Simulation summary

According to r²SCAN+D3(BJ)-ATM, ordered BeZnTe$_{0.5}$Se$_{1.5}$ (Pm, #6) (remark: doubtful: it includes the strain energy of another functional's geometry) has a ΔH$_{mix}$ relative to BeZnTe$_2$ (Pmc21) and BeZnSe$_2$ (Pmc21) of 34.70 meV/atom.
At the r²SCAN+D3(BJ)-ATM level, ordered BeZnTe$_{1.5}$Se$_{0.5}$ (Pm, #6) (remark: doubtful: it includes the strain energy of another functional's geometry) shows a ΔH$_{mix}$ relative to BeZnTe$_2$ (Pmc21) and BeZnSe$_2$ (Pmc21) of 30.66 meV/atom.